SnB4O7 (Pmn21): calculated and measured properties

Density
- lab: 4.44 g/cm³ (β, calculated from X-ray cell)
- calculated, r²SCAN: 4.44 g/cm³
- calculated, GGA-PBEsol: 4.46 g/cm³
- calculated, r2SCAN+rVV10: 4.48 g/cm³
- calculated, HSE: 4.45 g/cm³